tetragonal Cd5TeS4 (I-4m2), tellurium-on-cadmium antisite (TeCd), on the 2a site, fractional coordinates 0, 0, 0
functional: DD-RSH-CAM
remark: further charges may be stable
(+1/+2) double donor level above the valence band: 0.15 eV
(+1/+2) double donor level below the conduction band: 1.62 eV
(0/+1) donor level above the valence band: 0.56 eV
(0/+1) donor level below the conduction band: 1.20 eV
(−1/0) acceptor level above the valence band: 1.70 eV
(−1/0) acceptor level below the conduction band: 0.06 eV

monoclinic C2H9BKN (P21/c), boron vacancy (VB)
functional: DD-RSH-CAM
(0/+1) donor level above the valence band: 4.77 eV
(0/+1) donor level below the conduction band: 2.75 eV
(−1/0) acceptor level above the valence band: 5.79 eV
(−1/0) acceptor level below the conduction band: 1.72 eV

2H-carborundum (P63mc), silicon vacancy (VSi)
functional: r²SCAN with HSE06 band edges
(+1/+2) double donor level above the valence band: 1.32 eV
(+1/+2) double donor level below the conduction band: 1.84 eV
(−1/+1) transition level above the valence band: 1.73 eV
(−1/+1) transition level below the conduction band: 1.43 eV
(−2/−1) double acceptor level above the valence band: 2.45 eV
(−2/−1) double acceptor level below the conduction band: 0.71 eV

orthorhombic La2NBr2F (Ibam), bromine interstitial (Br_{i})
functional: HSE06 hybrid DFT
(−1/+1) transition level above the valence band: 1.22 eV
(−1/+1) transition level below the conduction band: 2.54 eV